| compound | space group | system | theory | remark | result |
|---|---|---|---|---|---|
| cobalt silicide CoSi | P213, no. 198 | unsupported 0.62-nm-thick nanosheet with (110) faces, made, 12-layer slab, both surfaces Si-terminated, cut 0.58 Å above the underlying Co/Si layer, 3.7 O atoms/nm² ordered on the upper surface only, T = 300 K, transport along [001] | RPBE on rescaled r²SCAN geometries | not checked against measurements; functionals differ widely on its moments | ballistic conductance per width (Fermi level shifted by -0.2 eV) 1.43 G₀/nm; ballistic conductance per width (Fermi level shifted by -0.1 eV) 2.05 G₀/nm; ballistic conductance per width (Fermi level shifted by +0.1 eV) 2.59 G₀/nm; ballistic conductance per width (Fermi level shifted by +0.2 eV) 2.60 G₀/nm |
| TaAs | I41md | free-standing 1.17 nm thick (001) film, 8 atomic layers, unlike faces with the top one Ta-terminated, with 8.4 F atoms/nm² adsorbed in an ordered layer on the top face, 300 K, current along the more conductive in-plane <100> axis | RPBE on rescaled r²SCAN geometries | not checked against measurements | ballistic conductance per width 5.87 G₀/nm; ballistic conductance per cross-sectional area 0.384 ×10¹⁵ S/m²; ratio to the bulk's ballistic conductance per area 9.49; ratio to the bulk's conductivity (at the same constant relaxation time) 7.41 |
| tungsten silicide WSi2 | I4/mmm, no. 139 | unsupported 1.14-nm-thick nanosheet with (110) faces, made, 5 layers of atoms, upper face decorated with ordered nitrogen adatoms (5.6 nm⁻²), J ∥ [1-1-1], T = 300 K | PBEsol on rescaled r²SCAN geometries | not checked against measurements | ballistic conductance per width (Fermi level shifted by -0.2 eV) 7.51 G₀/nm; ballistic conductance per width (Fermi level shifted by -0.1 eV) 6.85 G₀/nm; ballistic conductance per width (Fermi level shifted by +0.1 eV) 6.27 G₀/nm; ballistic conductance per width (Fermi level shifted by +0.2 eV) 5.32 G₀/nm |
| NiSi | Pnma | free-standing 1.11 nm thick (001) film, 16 atomic layers, both faces Si-terminated and cut 0.59 Å above the next Ni layer, with 5.9 N atoms/nm² adsorbed in an ordered layer on the top face, 300 K, current along [010] | PBEsol on rescaled r²SCAN geometries | not checked against measurements | ballistic conductance per width 8.75 G₀/nm; ballistic conductance per cross-sectional area 0.610 ×10¹⁵ S/m²; ratio to the bulk's ballistic conductance per area 1.06; ratio to the bulk's conductivity (at the same constant relaxation time) 0.750; ratio to the clean film's ballistic conductance (along the same crystal direction) 1.15 |
| tungsten nitride W2N | I41/amd, no. 141 | unsupported 0.39-nm-thick nanosheet with (001) faces, made, 6-layer slab, W termination on both surfaces, cleavage plane 0.14 Å above the next N plane, 300 K, transport along the higher-conductance in-plane ⟨100⟩ direction | RPBE on rescaled r²SCAN geometries | not checked against measurements | ballistic conductance per width (Fermi level shifted by -0.2 eV) 3.32 G₀/nm; ballistic conductance per width (Fermi level shifted by -0.1 eV) 3.40 G₀/nm; ballistic conductance per width (Fermi level shifted by +0.1 eV) 5.55 G₀/nm; ballistic conductance per width (Fermi level shifted by +0.2 eV) 5.87 G₀/nm |
| ruthenium silicide RuSi | Pm-3m, no. 221 | unsupported 1.77-nm-thick nanosheet with (111) faces, made, 21-atomic-layer slab, Si termination on both surfaces, 300 K, current ∥ [1-21] | PBEsol on rescaled r²SCAN geometries | not checked against measurements | ballistic conductance per width (Fermi level shifted by -0.2 eV) 10.8 G₀/nm |
| Cu | Fm-3m, no. 225 | unsupported 1.14-nm-thick nanosheet with (110) faces, made, 9 layers of atoms, upper face decorated with ordered hydrogen adatoms (5.5 nm⁻²), J ∥ [1-10], T = 300 K | PBEsol on rescaled r²SCAN geometries | not checked against measurements | ballistic conductance per width 10.9 G₀/nm; ballistic conductance per cross-sectional area 0.747 ×10¹⁵ S/m²; ratio to the bulk's ballistic conductance per area 0.631; ratio to the bulk's conductivity (at the same constant relaxation time) 0.399; ratio to the clean film's ballistic conductance (along the same crystal direction) 0.632 |
| Os | P63/mmc, no. 194 | unsupported 1.08-nm-thick nanosheet with (0001) faces, made, 5 layers of atoms, upper face decorated with ordered fluorine adatoms (7.7 nm⁻²), J ∥ [1-100], T = 300 K | DFT (r2SCAN) | not checked against measurements | ballistic conductance per width (Fermi level shifted by -0.2 eV) 16.7 G₀/nm; ballistic conductance per width (Fermi level shifted by -0.1 eV) 17.2 G₀/nm; ballistic conductance per width (Fermi level shifted by +0.1 eV) 18.2 G₀/nm; ballistic conductance per width (Fermi level shifted by +0.2 eV) 18.8 G₀/nm |
| Al3Zr | I4/mmm | free-standing 0.83 nm thick (101) film, D023 structure, 17 atomic layers, both faces Al-terminated and cut 0.49 Å above the next Al layer, 300 K, current along [1-1-1] | PBEsol on rescaled r²SCAN geometries | not checked against measurements | ballistic conductance per width (Fermi level shifted by -0.2 eV) 3.90 G₀/nm; ballistic conductance per width (Fermi level shifted by -0.1 eV) 3.46 G₀/nm; ballistic conductance per width (Fermi level shifted by +0.1 eV) 3.50 G₀/nm; ballistic conductance per width (Fermi level shifted by +0.2 eV) 3.85 G₀/nm |
| intermetallic Nb3Al | Pm-3n, no. 223 | unsupported 0.72-nm-thick nanosheet with (100) faces, made, 5 atomic planes, Al/Nb termination top and bottom, 300 K, I ∥ less conductive in-plane <100> axis | DFT (r2SCAN) | not checked against measurements; magnetic here, unlike the bulk, perhaps spuriously; functionals differ widely on its moments | ballistic conductance per width 4.55 G₀/nm; ballistic conductance per cross-sectional area 0.492 ×10¹⁵ S/m²; ratio to the bulk's ballistic conductance per area 0.511; ratio to the bulk's conductivity (at the same constant relaxation time) 0.480; share of the ballistic conductance in the majority spin channel 45 % |
| osmium silicide OsSi | Pm-3m, no. 221 | unsupported 1.03-nm-thick nanosheet with (100) faces, made, 7-atomic-layer slab, Si termination on both surfaces, 300 K, current ∥ [010] | RPBE on rescaled r²SCAN geometries | not checked against measurements; functionals differ widely on its moments | ballistic conductance per width 12.3 G₀/nm; ballistic conductance per cross-sectional area 0.917 ×10¹⁵ S/m²; ratio to the bulk's ballistic conductance per area 2.01; ratio to the bulk's conductivity (at the same constant relaxation time) 0.780 |
| W | Im-3m | free-standing 1.12 nm thick (110) film, 5 atomic layers, with 7 O atoms/nm² adsorbed in an ordered layer on the top face, 300 K, current along [1-1-1] | PBEsol + non-self-consistent spin-orbit coupling on rescaled r²SCAN geometries | not checked against measurements | ballistic conductance per width (Fermi level shifted by -0.2 eV) 10.9 G₀/nm; ballistic conductance per width (Fermi level shifted by -0.1 eV) 10.9 G₀/nm; ballistic conductance per width (Fermi level shifted by +0.1 eV) 12.5 G₀/nm; ballistic conductance per width (Fermi level shifted by +0.2 eV) 12.6 G₀/nm |
| OsAl | Pm-3m | free-standing 0.85 nm thick (110) film, 4 atomic layers, 300 K, current along [001] | PBEsol on rescaled r²SCAN geometries | not checked against measurements | ballistic conductance per width 11.8 G₀/nm; ballistic conductance per cross-sectional area 1.08 ×10¹⁵ S/m²; ratio to the bulk's ballistic conductance per area 0.855; ratio to the bulk's conductivity (at the same constant relaxation time) 0.657 |
| intermetallic RhAl | Pm-3m, no. 221 | unsupported 5.05-nm-thick nanosheet with (110) faces, made, number of atomic layers: 24, T: 300 K, transport axis: [001] | PBEsol on rescaled r²SCAN geometries | not checked against measurements | ballistic conductance per width (Fermi level shifted by -0.2 eV) 27.7 G₀/nm; ballistic conductance per width (Fermi level shifted by -0.1 eV) 29.5 G₀/nm; ballistic conductance per width (Fermi level shifted by +0.1 eV) 34.1 G₀/nm; ballistic conductance per width (Fermi level shifted by +0.2 eV) 40.2 G₀/nm |
| HfSi2 | Cmcm | free-standing 1.09 nm thick (001) film, 6 atomic layers, 300 K, current along [100] | DFT (r2SCAN) | not checked against measurements | ballistic conductance per width (Fermi level shifted by -0.2 eV) 5.95 G₀/nm; ballistic conductance per width (Fermi level shifted by -0.1 eV) 5.42 G₀/nm; ballistic conductance per width (Fermi level shifted by +0.1 eV) 5.42 G₀/nm; ballistic conductance per width (Fermi level shifted by +0.2 eV) 5.01 G₀/nm |
| Al3Hf | I4/mmm | free-standing 0.23 nm thick (112) film, D022 structure, 1 atomic layer, 300 K, current along [11-1] | DFT (r2SCAN) | not checked against measurements; the relaxation wasn't fully converged; magnetic here, unlike the bulk, perhaps spuriously; functionals differ widely on its moments | ballistic conductance per width 2.78 G₀/nm; ballistic conductance per cross-sectional area 0.918 ×10¹⁵ S/m²; ratio to the bulk's ballistic conductance per area 1.89; ratio to the bulk's conductivity (at the same constant relaxation time) 1.55; share of the ballistic conductance in the majority spin channel 48 % |